Simulation summary

- silver lead sulfide Ag2PbS3 (space group Cc): GGA-PBEsol formation energy per atom -0.09 eV per atom
- intermetallic Sc4Co3 (space group R-3m): LDA (remark: doubtful: it includes the strain energy of another functional's geometry) formation energy per atom -0.31 eV per atom
- lithium zirconium rhodium germanide LiZrRhGe (space group F-43m): GGA-PBEsol formation energy per atom -0.80 eV per atom
- Cd2AgCu3Si2Te8 (space group C2): r²SCAN formation energy per atom -0.23 eV per atom
- intermetallic TiCrIr6 (space group P4/mmm): HSE06 (remark: doubtful: it includes the strain energy of another functional's geometry) formation energy per atom -0.49 eV per atom
- VSiP (space group P4/nmm): HSE06 formation energy per atom -0.61 eV per atom
- ordered BaIr2In1.5Ga0.5 (space group P-4m2): GGA-PBEsol formation energy per atom -0.22 eV per atom
- intermetallic Hg2Pt2Ga (space group P4/mbm): r²SCAN (remark: doubtful) formation energy per atom -0.17 eV per atom
- intermetallic Pd4Tl3 (space group R-3): BEEF-vdW formation energy per atom -0.14 eV per atom
- magnesium mercury zinc sulfide Mg3HgZn2S6 (space group P1), P1 order with 47% unlike pairs: r²SCAN (remark: doubtful: it includes the strain energy of another functional's geometry) formation energy per atom -1.17 eV per atom
- molybdenum vanadium nitride Mo4VN4 (space group I4/m): RPA@r²SCAN formation energy per atom -0.40 eV per atom
- C13H6F4O4S (space group P212121): LDA (remark: doubtful: it includes the strain energy of another functional's geometry) formation energy per atom -0.54 eV per atom
- lead tin telluride PbSn2Te3 (space group P-3m1): PET-OMat-S (machine-learned potential) formation energy per atom -0.33 eV per atom
- intermetallic MgIrSn2 (space group Cmcm): MS-PBEl (remark: doubtful: it includes the strain energy of another functional's geometry) formation energy per atom -0.37 eV per atom
- intermetallic Sc3Au2Zn4 (space group C2/m): HSE06 formation energy per atom -0.57 eV per atom
- In4GaAs4Bi (space group R3m): rSCAN (remark: doubtful: it includes the strain energy of another functional's geometry) formation energy per atom -0.31 eV per atom
- Sc4RhAu2Ga (space group R-3m): HSE06 formation energy per atom -0.88 eV per atom
- ordered Hg0.25Cd0.75Se0.5Te0.5 (space group P3m1): r²SCAN formation energy per atom -0.54 eV per atom
- thulium palladium platinum phosphide Tm2PdPtP2 (space group P-4m2): r²SCAN formation energy per atom -1.07 eV per atom
- intermetallic Ru4Fe2NiAl7 (space group C2/m): PET-OMat-S (machine-learned potential) formation energy per atom -0.58 eV per atom
- intermetallic Sc4Au3Zn (space group P4/mmm): LDA (remark: doubtful: it includes the strain energy of another functional's geometry) formation energy per atom -0.77 eV per atom
- NbSi2C3 (space group P3m1): SevenNet-0 (machine-learned potential) formation energy per atom -0.14 eV per atom
- yttrium iron germanide YFe2Ge2 (space group I4/mmm): r²SCAN formation energy per atom -0.48 eV per atom
- Ga2AlB2As5 (space group P1): r²SCAN formation energy per atom -0.21 eV per atom
- MoPd (space group Pmma): optB88-vdW (remark: doubtful: it includes the strain energy of another functional's geometry) formation energy per atom -0.02 eV per atom
- PtBaTeS6 (space group P-31c): MS0 formation energy per atom -0.52 eV per atom
- W3Pt2 (space group P63/mmc): LDA (remark: doubtful: it includes the strain energy of another functional's geometry) formation energy per atom 0.74 eV per atom
- Cu2MgI4 (space group Cmmm): HSE06 formation energy per atom -0.66 eV per atom
- KNaTa2O6 (space group Amm2): LDA (remark: doubtful: it includes the strain energy of another functional's geometry) formation energy per atom -2.99 eV per atom
- Ga7P2Bi2Sb3 (space group R3m): PET-OMat-S (machine-learned potential) formation energy per atom -0.09 eV per atom
- calcium chromium fluoride CaCrF6 (space group R-3): r²SCAN-L (remark: doubtful: it includes the strain energy of another functional's geometry) formation energy per atom -3.15 eV per atom
- CuCdGe2P3As (space group P1): GGA-PBEsol formation energy per atom -0.03 eV per atom